formula  experiment  method  DOS within ~0.2 eV of EF [states/eV per atom]  Hill shear modulus [GPa]  polycrystalline Young's modulus (Hill) [GPa]  elastic stiffness constant C11 [GPa]  elastic stiffness constant C12 [GPa]  elastic stiffness constant C44 [GPa]
face-centered cubic cadmium  Cd (P63/mmc): shear modulus 24.1 GPa; Cd (hcp, P63/mmc): Young's modulus 50 GPa  PBE+D3(BJ)  0.380  5.56  16.13  80.70  42.70  1.61